First-principles data

orthorhombic AlGaTi$_2$ (Pmmm, no. 47) by DFT (PBE) → aggregate shear-wave velocity V$_S$ 3.715 km/s, elastic-constant Debye temperature T$_D$ 487.4 K
Ga2Al5PAs6 (Cm) by GFN1-xTB (tight binding) → aggregate shear-wave velocity V$_S$ 2.734 km/s, elastic-constant Debye temperature T$_D$ 323.4 K
monoclinic AlGa$_2$N$_8$Nb$_3$ (Pm, no. 6) by SevenNet-l3i5 (machine-learned potential) → aggregate shear-wave velocity V$_S$ 2.615 km/s, elastic-constant Debye temperature T$_D$ 361.4 K
Cd2Zn4S3Te2Se (Cm) by Stillinger-Weber (force field) → aggregate shear-wave velocity V$_S$ 2.491 km/s, elastic-constant Debye temperature T$_D$ 284.9 K
cubic Fe$_3$Mn (Pm-3m, no. 221) by MEAM (force field) → aggregate shear-wave velocity V$_S$ 2.445 km/s, elastic-constant Debye temperature T$_D$ 359.4 K
cubic Rb$_8$S$_3$Se (Pm-3m, no. 221) by PET-MAD-S 1.6+D3(BJ) (machine-learned potential) → aggregate shear-wave velocity V$_S$ 1.561 km/s, elastic-constant Debye temperature T$_D$ 153.5 K
Mg2Zn4S3Te3 (Cm) by PET-OMAD-S (machine-learned potential) → aggregate shear-wave velocity V$_S$ 2.153 km/s, elastic-constant Debye temperature T$_D$ 246.5 K
monoclinic CdMnO$_7$V$_2$ (C2, no. 5) by PET-OMat-S (machine-learned potential) → aggregate shear-wave velocity V$_S$ 2.500 km/s, elastic-constant Debye temperature T$_D$ 346.4 K
monoclinic CSi$_8$Sn$_3$ (Cm, no. 8) by PET-OMAD-S (machine-learned potential) → aggregate shear-wave velocity V$_S$ 3.296 km/s, elastic-constant Debye temperature T$_D$ 396.5 K
luzonite AlAs$_4$Ga$_3$ (P-43m, no. 215) by PW91 → aggregate shear-wave velocity V$_S$ 2.933 km/s, elastic-constant Debye temperature T$_D$ 336.7 K
CsRbSnCl6 (F-43m) by DFT (PBEsol) → aggregate shear-wave velocity V$_S$ 1.391 km/s, elastic-constant Debye temperature T$_D$ 148.7 K
NaLi3Ge8N12 (Cm) by PET-OMat-S (machine-learned potential) → aggregate shear-wave velocity V$_S$ 4.223 km/s, elastic-constant Debye temperature T$_D$ 612.3 K